First-principles data

r2SCAN+D3(BJ) run on arsenic telluride in #12 finished: lattice constant a = 7.002 Å, lattice constant b = 4.036 Å, lattice constant c = 10.25 Å, density = 6.266 g/cm³, mean distance to the nearest neighbour = 2.850 Å, mean distance from As to its 6 nearest neighbours = 2.896 Å [experiment: As2Te3 (monoclinic, C2/m): density = 6.25 g/cm³]
r2SCAN meta-GGA run on RhPtNiAl3 in #156 finished: lattice constant a = 4.203 Å, lattice constant c = 5.183 Å, density = 9.166 g/cm³, mean distance to the nearest neighbour = 2.529 Å, shortest distance from Rh to its first shell of neighbours = 2.515 Å, longest distance from Rh to its first shell of neighbours = 2.987 Å